Simulation summary

crystal & case & functional & remark & result \\
\hline
free-standing (111) slab of polar orthorhombic (Pca21) Hf0.5Zr0.5O2 with 5 cation layers & polar axis c, Hf and Zr in alternate planes, with 1 × (O replaced by 2 Cl) on each face per 45 Å² cell & one-shot HSE06 on r2SCAN+rVV10 orbitals and geometries & not checked against measurements; it may have no barrier to the lower form; only metastable; the k-mesh can miss a band edge & ionization energy I at the face with positive polarization charge 6.41 eV; E_vac − E_VBM at the negative polar surface 8.61 eV; electron affinity of the positive polar surface 2.68 eV; EA of the negatively polarized surface 4.89 eV; calculated energy gap (counting any surface states) 3.73 eV \\
a free-standing (100) film of 8 cation layers cut from tetragonal (P42/nmc) ZrO2 & indexed on a 3.6 × 3.6 × 5.2 Å cell, with 1 NH3 taken up on each face per 37 Å² cell & one-shot HSE06 on r2SCAN+rVV10 orbitals and geometries & this method missed its lab check; it may have no barrier to the lower form; sensitive to the arrangement of H; only metastable; the k-mesh can miss a band edge & bulk-referenced ionization potential on the side with the higher vacuum level 8.05 eV; ionisation energy from the bulk band edge (face with the lower vacuum level) 7.11 eV \\
isolated slab with 6 metal-atom layers built from bulk P21/c HfO2 in the (010) orientation & with 1 H2O taken up on each face per 26 Å² cell & HSE06 on r2SCAN+rVV10 geometries & this method missed its lab check; sensitive to the arrangement of H; the k-mesh can miss a band edge & bulk-referenced ionization potential on the side with the higher vacuum level 7.85 eV; ionisation energy from the bulk band edge (face with the lower vacuum level) 7.54 eV \\